Calculated properties

At the scalar-relativistic MP2 level, an isolated pair of neutral Pt and Au atoms (lowest electronic state found, relative to the separate atoms) (remark: not checked against measurements) shows an interaction energy (0.45 Å apart) of 8066.5 eV, an interaction energy (1 Å apart) of 345.7 eV and an interaction energy (1.1 Å apart) of 218.0 eV.

According to scalar-relativistic r²SCAN, an isolated neutral He–O atom pair (lowest electronic state found, relative to the separate atoms) (remark: not checked against measurements) has an interaction energy (2 Å apart) of 0.129 eV, an interaction energy (2.2 Å apart) of 0.054 eV and an interaction energy (2.4 Å apart) of 0.022 eV.

At the scalar-relativistic r²SCAN level, an isolated neutral C–I atom pair (lowest electronic state found, relative to the separate atoms) (remark: not checked against measurements; the basis may hold a barely bound electron too tightly) shows an interaction energy (0.15 Å apart) of 10403.8 eV.

At the scalar-relativistic PBE0 level, an isolated neutral Ti–Br atom pair (lowest electronic state found, relative to the separate atoms) (remark: not checked against measurements) shows an interaction energy (0.6 Å apart) of 744.5 eV, an interaction energy (0.7 Å apart) of 458.0 eV, an interaction energy (0.8 Å apart) of 292.3 eV, an interaction energy (0.9 Å apart) of 187.4 eV, an interaction energy (1 Å apart) of 120.3 eV and an interaction energy (1.1 Å apart) of 78.16 eV.

At the scalar-relativistic LDA level, an isolated pair of neutral Li and Os atoms (lowest electronic state found, relative to the separate atoms) (remark: not checked against measurements) shows an interaction energy (0.125 Å apart) of 9472.8 eV, an interaction energy (0.15 Å apart) of 6738.6 eV, an interaction energy (0.2 Å apart) of 3717.6 eV, an interaction energy (0.25 Å apart) of 2259.2 eV, an interaction energy (0.3 Å apart) of 1476.7 eV and an interaction energy (0.35 Å apart) of 1009.0 eV.

According to scalar-relativistic PBE0, an isolated neutral B–Au atom pair (lowest electronic state found, relative to the separate atoms) (remark: not checked against measurements) has an interaction energy (0.2 Å apart) of 6267.5 eV, an interaction energy (0.25 Å apart) of 3860.3 eV, an interaction energy (0.3 Å apart) of 2537.2 eV, an interaction energy (0.35 Å apart) of 1722.7 eV, an interaction energy (0.4 Å apart) of 1200.8 eV and an interaction energy (0.45 Å apart) of 860.5 eV.

At the scalar-relativistic LDA level, an isolated pair of neutral Zn and Br atoms (lowest electronic state found, relative to the separate atoms) (remark: not checked against measurements) shows an interaction energy (0.6 Å apart) of 930.3 eV, an interaction energy (0.7 Å apart) of 538.3 eV, an interaction energy (0.8 Å apart) of 302.0 eV, an interaction energy (0.9 Å apart) of 176.3 eV, an interaction energy (1 Å apart) of 107.1 eV and an interaction energy (1.1 Å apart) of 66.72 eV.

At the scalar-relativistic CCSD(T) level, an isolated neutral B–Te atom pair (lowest electronic state found, relative to the separate atoms) (remark: not checked against measurements) shows an interaction energy (0.15 Å apart) of 8599.6 eV, an interaction energy (0.2 Å apart) of 5053.5 eV, an interaction energy (0.25 Å apart) of 3167.3 eV, an interaction energy (0.3 Å apart) of 2085.8 eV, an interaction energy (0.35 Å apart) of 1443.5 eV and an interaction energy (0.4 Å apart) of 1042.1 eV.

According to scalar-relativistic CCSD(T), an isolated pair of neutral O and Pt atoms (lowest electronic state found, relative to the separate atoms) (remark: not checked against measurements; lacks spin-orbit coupling, which matters here) has an interaction energy (0.8 Å apart) of 159.3 eV, an interaction energy (0.9 Å apart) of 92.00 eV, an interaction energy (1 Å apart) of 52.70 eV, an interaction energy (1.1 Å apart) of 28.82 eV, an interaction energy (1.2 Å apart) of 14.16 eV and an interaction energy (1.3 Å apart) of 5.360 eV.

According to scalar-relativistic ωB97M-V, an isolated neutral Br–Tc atom pair (lowest electronic state found, relative to the separate atoms) (remark: not checked against measurements) has an interaction energy (0.3 Å apart) of 9373.9 eV, an interaction energy (0.35 Å apart) of 6248.8 eV, an interaction energy (0.4 Å apart) of 4375.4 eV, an interaction energy (0.45 Å apart) of 3178.0 eV, an interaction energy (0.5 Å apart) of 2269.6 eV and an interaction energy (0.6 Å apart) of 1219.6 eV.

At the scalar-relativistic r²SCAN level, an isolated neutral Ca–Bi atom pair (lowest electronic state found, relative to the separate atoms) (remark: not checked against measurements; lacks spin-orbit coupling, which matters here) shows an interaction energy (1.8 Å apart) of 10.11 eV, an interaction energy (2 Å apart) of 4.330 eV, an interaction energy (2.2 Å apart) of 1.457 eV, an interaction energy (2.4 Å apart) of -0.029 eV and an interaction energy (2.6 Å apart) of -0.874 eV.

According to scalar-relativistic MP2, an isolated pair of neutral P and Nb atoms (lowest electronic state found, relative to the separate atoms) (remark: not checked against measurements) has an interaction energy (0.25 Å apart) of 6855.8 eV, an interaction energy (0.3 Å apart) of 4479.8 eV, an interaction energy (0.35 Å apart) of 3102.4 eV, an interaction energy (0.4 Å apart) of 2238.3 eV, an interaction energy (0.45 Å apart) of 1613.1 eV and an interaction energy (0.5 Å apart) of 1171.7 eV.